Calculated properties

When Pb3Sn2SeTe4 [R-3m] is calculated with HSE06, the calculated energy gap is 0.64 eV.

We ran PBEsol+D3(BJ) on Mg5CdTeS2Se3 [Pmm2] and found that its calculated energy gap is 0.30 eV.

We ran SCAN0 on ZrMo2Se8 [P-3m1] and found that its calculated energy gap is 1.33 eV.

When LaNbSi3 [P63/mmc] is calculated with HSE06, the calculated energy gap is 0.00 eV.

We ran HSE06 on Ba2PdPtGe6 [Amm2] and found that its calculated energy gap is 0.00 eV.

We ran HSE06 on Ti3IrCuIn3 [P-6] and found that its calculated energy gap is 0.00 eV.

When Nb2PtAl3 [P3m1] is calculated with r²SCAN+SOC, the calculated energy gap is 0.00 eV.

We ran HSE03 on gamma-MoC [P-6m2] ((0001) biaxial strain, ε∥ = +2%, ε⊥ = 0) and found that its calculated energy gap is 0.00 eV. Experiment gives unstrained MoC (NaCl type, Fm-3m) a band gap of 0 eV (a metal, no gap).